DFT results

| formula | symmetry | system | method | isomer shift against Ru metal (Ru) [mm/s] | quadrupole coupling (Ru) [mm/s] | field gradient Vzz (Ru) [×10²¹ V/m²] | field gradient's asymmetry (Ru) |
|---|---|---|---|---|---|---|---|
| rhombohedral Sc4Ru2Zn | R-3m | 99Ru Mössbauer spectroscopy | r2SCAN meta-GGA | 0.25 | 0.14 | 1.83 | 0.00 |
| trigonal Sc3RuIr2 | P-3m1 | 99Ru Mössbauer spectroscopy | r2SCAN meta-GGA | -0.22 | 0.02 | 0.24 | 0.00 |
| tetragonal SrRu2Sb2 | I4/mmm | 99Ru Mössbauer spectroscopy | r2SCAN meta-GGA | -0.69 | -0.02 | -0.23 | 0.00 |
| rhombohedral Y4Ru2Zn | R-3m | 99Ru Mössbauer spectroscopy | r2SCAN meta-GGA | 0.19 | 0.02 | 0.22 | 0.00 |
| trigonal ScTiRuO6 | P-31c | 99Ru Mössbauer spectroscopy | r2SCAN meta-GGA | 0.04 | 0.02 | 0.31 | 0.47 |
| trigonal CaTiRuO6 | P-3 | 99Ru Mössbauer spectroscopy | r2SCAN meta-GGA | 0.28 | -0.14 | -1.80 | 0.00 |
| monoclinic La8Co3Ru | Cm | 99Ru Mössbauer spectroscopy | r2SCAN meta-GGA | 0.10 | -0.16 | -2.07 | 0.15 |
| monoclinic MgRuGa2 | P21/c | 99Ru Mössbauer spectroscopy | r2SCAN meta-GGA | -0.37 | -0.41 | -5.29 | 0.08 |